The band of the antisymmetric Ru-C stretch of CH bonded to two C and Ru (mixed with the skeletal bend at CH bonded to two C and Ru; one mode per cell) at the reacting site after the step O-H* + Ru(EtCp)(dmpd) → O-Ru(EtCp)* + Hdmpd (dmpd = 2,4-dimethylpentadienyl) on α-cristobalite SiO2(101) with 4.9 single silanols per nm² (1.6 nm² cell) was studied in r2SCAN+rVV10 (remark: the product may have lower forms), where its ⟨d⟩ of the stretching bonds equals 2.095 angstrom, its bond-parallel Cartesian force constant k∥ between the two bonded atoms equals 9.5 eV/Å² and its weight of the assigned motion in the band equals 51 %.
Within PBEsol, the band of the Si-Si stretch of Si bonded to two Cl and two Si (mixed with the motion of the slab's own bonds; the lower in wavenumber of 2 such; one mode per cell) at the reacting site after the step SiCl2(g) → SiCl2* (at the two atoms of one dimer (bare Si and bare Si)) on silicon (001) (clean, 2x1 reconstruction) (slab model with a cell area of 2.4 nm²) (remark: the product may have lower forms) is found to have a ⟨d⟩ of the stretching bonds of 2.325 angstrom.
Within PBEsol, the band of the symmetric N-H stretch of weakly hydrogen-bonded NH2 bonded to Si (one mode per cell) at the reacting site after the step N-H* + SiMe3Cl → N-SiMe3* + HCl on β-Si3N4(0001) with 6.0 NH2 and 6.0 NH per nm² (1.5 nm² cell) (remark: the product may have lower forms) is found to have a ⟨d⟩ of the stretching bonds of 1.022 angstrom.